- Sr2SiS4 [Pnma]: r2SCAN+rVV10 n-type DOS effective mass 2.4 m_0, 300 K effective density of conduction-band states NC 9.2e+19 cm⁻³, spacing of the two lowest CBs 0.00 eV, effective mass of holes 1.7 m_0, mh* (DOS) 3.0 m_0, NV (300 K) 1.3e+20 cm⁻³
- rhombohedral La6RuRh2Pd [R3, rhombohedral]: r2SCAN C11 64.9 GPa, C12 38.1 GPa, C13 35.5 GPa, C33 72.3 GPa, C44 17.8 GPa, C14 -0.2 GPa
- Rb2NiWS4 [Fddd]: r2SCAN+rVV10 electron effective mass along a 1.5 m_0, b-axis electron effective mass 1.5 m_0, electron effective mass me* along the c direction 2.7 m_0
- monoclinic RbKAgP [P21/m, monoclinic]: r2SCAN+rVV10 shifted to the HSE06 gap computed absorption onset relative to the band gap 0.31 eV, photon energy hν at the 10 per micron onset of direct absorption 2.38 eV, 589 nm absorption coefficient due to k-conserving transitions 0.48 per μm, maximum theoretical PV efficiency for a 0.5-micrometer-thick absorber (direct absorption only) 18.8 %
- NiCu [P63/mmc]: r2SCAN shortest Cu–Cu distance 2.48 angstrom, shortest Ni–Ni distance 2.48 angstrom
- tetragonal VRuRh6 [P4/mmm, tetragonal]: r2SCAN bulk resistivity times mean free path along the axis where the product is largest 7.69 ×10⁻¹⁶ Ω m², transport spin polarization Pt 16 %
- tetragonal Sr3CaMn2O5S2 [I-4m2, tetragonal]: r2SCAN zz component of the Ca electric-field-gradient tensor in its principal axis system -3.50 ×10²¹ V/m², η of the EFG at Ca 0.00, magnitude of CQ(Ca) 3.45 MHz, highest NQR transition frequency for Ca 0.739 MHz, zz component of the Mn electric-field-gradient tensor in its principal axis system -5.78 ×10²¹ V/m², η of the EFG at Mn 0.00
- monoclinic Ag3HgBr2F6 [C2/m, monoclinic]: r2SCAN minimum Hg–F interatomic distance 1.98 angstrom, minimum Ag–F interatomic distance 2.13 angstrom, minimum Ag–Br interatomic distance 2.55 angstrom
- tetragonal Pd6ZnSb [P4/mmm, tetragonal]: r2SCAN bulk resistivity times mean free path along the axis where the product is largest 14.9 ×10⁻¹⁶ Ω m²
- CaInBi [Pnma]: r2SCAN+rVV10 interband ε2 at 0.5 eV 21, interband ε2 at 0.75 eV 22, interband ε2 at 1 eV 20, interband ε2 at 1.25 eV 20, interband ε2 at 1.5 eV 22, interband ε2 at 2 eV 23
- ScMg2Cu [Cmcm]: r2SCAN mean Bader effective charge QB of Sc 1.30 e, mean Bader effective charge QB of Cu -3.19 e
- NbPdCu2 [Pmmn]: r2SCAN n(Nb 4d) per atom summed over filled states 4.4, occupied Nb 4d band centre relative to EF -2.68 eV, n(Pd 4d) per atom summed over filled states 9.2, occupied Pd 4d band centre relative to EF -3.88 eV, n(Cu 3d) per atom summed over filled states 9.7, occupied Cu 3d band centre relative to EF -3.26 eV